gaseous NHtBu, name: tert-butylaminyl radical by binary-encounter-Bethe (BEB) theory on G0W0 levels//ωB97X-D3(BJ) (remark: not checked against measurements) -> total electron ionization cross section at 12 eV 0.227 Å², total electron ionization cross section at 15 eV 1.36 Å², total electron ionization cross section at 20 eV 4.44 Å², total electron ionization cross section at 30 eV 9.06 Å², total electron ionization cross section at 50 eV 12.9 Å², total electron ionization cross section at 70 eV 13.8 Å²
gaseous IF4, name: iodine tetrafluoride by binary-encounter-Bethe (BEB) theory on G0W0 levels//ωB97X-D3(BJ) (remark: not checked against measurements) -> total electron ionization cross section at 12 eV 0.0103 Å², total electron ionization cross section at 15 eV 0.174 Å², total electron ionization cross section at 20 eV 1.46 Å², total electron ionization cross section at 30 eV 4.17 Å², total electron ionization cross section at 50 eV 7.08 Å², total electron ionization cross section at 70 eV 8.28 Å²
gaseous WCl5(OiPr), name: pentachloro(isopropoxo)tungsten by binary-encounter-Bethe (BEB) theory on G0W0 levels//ωB97X-D3(BJ) (remark: not checked against measurements) -> total electron ionization cross section at 12 eV 0.752 Å², total electron ionization cross section at 15 eV 4.43 Å², total electron ionization cross section at 20 eV 12.2 Å², total electron ionization cross section at 30 eV 22.6 Å², total electron ionization cross section at 50 eV 30.8 Å², total electron ionization cross section at 70 eV 32.3 Å²
gaseous ZnMe(OH), name: hydroxo(methyl)zinc by binary-encounter-Bethe (BEB) theory on G0W0 levels//ωB97X-D3(BJ) (remark: not checked against measurements) -> total electron ionization cross section at 12 eV 0.207 Å², total electron ionization cross section at 15 eV 0.973 Å², total electron ionization cross section at 20 eV 2.60 Å², total electron ionization cross section at 30 eV 5.04 Å², total electron ionization cross section at 50 eV 7.32 Å², total electron ionization cross section at 70 eV 8.04 Å²
gaseous SnCl4(py), name: tetrachloro(pyridine)tin by binary-encounter-Bethe (BEB) theory on G0W0 levels//ωB97X-D3(BJ) (remark: not checked against measurements) -> total electron ionization cross section at 12 eV 0.677 Å², total electron ionization cross section at 15 eV 4.57 Å², total electron ionization cross section at 20 eV 11.5 Å², total electron ionization cross section at 30 eV 21.2 Å², total electron ionization cross section at 50 eV 28.8 Å², total electron ionization cross section at 70 eV 30.1 Å²
gaseous tBuCl, name: tert-butyl chloride by binary-encounter-Bethe (BEB) theory on G0W0 levels//ωB97X-D3(BJ) (remark: not checked against measurements) -> total electron ionization cross section at 12 eV 0.262 Å², total electron ionization cross section at 15 eV 1.67 Å², total electron ionization cross section at 20 eV 5.15 Å², total electron ionization cross section at 30 eV 10.2 Å², total electron ionization cross section at 50 eV 14.3 Å², total electron ionization cross section at 70 eV 15.0 Å²
gaseous InOF, name: fluorooxoindium by binary-encounter-Bethe (BEB) theory on G0W0 levels//ωB97X-D3(BJ) (remark: not checked against measurements) -> total electron ionization cross section at 12 eV 0.311 Å², total electron ionization cross section at 15 eV 1.00 Å², total electron ionization cross section at 20 eV 2.32 Å², total electron ionization cross section at 30 eV 4.21 Å², total electron ionization cross section at 50 eV 6.31 Å², total electron ionization cross section at 70 eV 7.07 Å²
gaseous TiCl4(OH2), name: aquatetrachlorotitanium by binary-encounter-Bethe (BEB) theory on G0W0 levels//ωB97X-D3(BJ) (remark: not checked against measurements) -> total electron ionization cross section at 12 eV 0.205 Å², total electron ionization cross section at 15 eV 2.72 Å², total electron ionization cross section at 20 eV 7.45 Å², total electron ionization cross section at 30 eV 13.7 Å², total electron ionization cross section at 50 eV 18.6 Å², total electron ionization cross section at 70 eV 19.5 Å²